Computed values

r²SCAN+rVV10 run on PSG with a cation fraction P/(P + Si) of 1/9 (model Si32P4O74), reaction P-O + H2O → P-OH + H-O of one molecule with one P-O bond, in the reaction product of one representative 1.57 Å bond between the attacked P, bound to 4 O, and the leaving O, bridging 1 P and 1 Si at 132° (remark: the glass is a bond-switching model) finished: interatomic distance from the attacked P center to the leaving-group O = 2.97 Å, distance of the molecule's oxygen atom from the attacked phosphorus atom = 1.57 Å, separation of the migrating hydrogen from the molecule-derived oxygen = 3.93 Å, r(leaving O···transferred H) = 0.98 Å
r²SCAN+rVV10 run on BPSG dielectric containing three boron and two phosphorus atoms per 14 silicon atoms (represented by Si28B6P4O75), reaction P-O + H2O → P-OH + H-O of one molecule with one P-O bond, at one 1.58 Å bond picked for a low product, with the attacked P bonded to 4 O, and the leaving O to 1 P and 1 Si at an angle of 122° to the bond, with the molecule beside it, before it reacts (remark: the glass is a bond-switching model) finished: interatomic distance from the attacked P center to the leaving-group O = 1.58 Å, distance of the molecule's oxygen atom from the attacked phosphorus atom = 3.66 Å, separation of the migrating hydrogen from the molecule-derived oxygen = 0.97 Å, r(leaving O···transferred H) = 3.47 Å